formula	symmetry	system	theory	remark	result
cubic InSn	No. 221	-	AM05	-	mean atomic volume 26 Å3/atom
monoclinic InGa2N3	No. 8	under biaxial strain of -1% in the (100) plane	PBE	-	me* 0.09 m_0
cubic ScGe2TaO6	No. 225	P = 1.5 GPa	PBE	-	me* 0.29 m_0
orthorhombic Ni2GeSi	No. 31	under biaxial strain of +2% in the (001) plane	PBEsol	-	length of lattice vector a 3.439 Å; lattice constant b 5.356 Å; c 5.506 Å; density ρ 7.143 g/cc; mean nearest-neighbour (NN) spacing 2.309 Å; d_min(Ge–first shell) 2.354 Å
tetragonal LiInO2	No. 129	(001) plane strained biaxially by +1.5%, remaining dimensions unchanged	PBE+D3(BJ)	-	strain energy 2.887 meV/atom; half-trace of the in-plane stress tensor (compression negative) 3.031 GPa
Al6P5N	P31m	+2.4% biaxial strain in the (0001) plane	PBEsol	-	length of lattice vector a 6.608 Å; c 6.016 Å; density ρ 2.414 g/cc; mean nearest-neighbour (NN) spacing 2.194 Å; d_min(N–first shell) 1.938 Å; longest center-to-vertex distance in the N coordination polyhedron 1.981 Å
rhombohedral ZnCl2	No. 166	-	vdW-DF-C09	without LO-TO splitting	highest optical phonon frequency at Γ 263 cm⁻¹
cubic Sn3C5	No. 215	-	r²SCAN	-	density ρ 6.655 g/cc; mean nearest-neighbour (NN) spacing 1.862 Å; length of lattice vector a 4.700 Å; average distance from the C site to its 4 nearest neighbors 1.978 Å
orthorhombic Al3PAsBi	No. 44	-	MACE-MPA-0 (machine-learned potential)	-	GH 26.41 GPa; VRH-averaged elastic modulus E 69.95 GPa
trigonal Ge2SbBiTe5	No. 156	-	rSCAN	doubtful: it includes the strain energy of another functional's geometry	formation energy -0.1 eV/atom
rhombohedral Ca3ZnO4	No. 166	-	r²SCAN	-	mean atomic volume 13 Å3/atom
monoclinic LuInGaAlO6	No. 8	-	MACE-MPA-0 (machine-learned potential)	-	mean atomic volume 12 Å3/atom